Calculated properties

Formula & System & Method & Hirshfeld charge on the W atom [e] & Least positive Hirshfeld charge on one carbonyl ligand [e] & Most positive Hirshfeld charge on one carbonyl ligand [e] & Hirshfeld charge on the trimethylamine ligand [e] & Hirshfeld spin population on the W atom & Lowest Hirshfeld spin population on one carbonyl ligand \\
\hline
gaseous W(CO)5(NMe3)⁻ & doublet, anion of: pentacarbonyl(trimethylamine)tungsten & ωB97X-D3(BJ) & 0.01 & -0.22 & -0.21 & 0.04 & 0.11 & -0.07 \\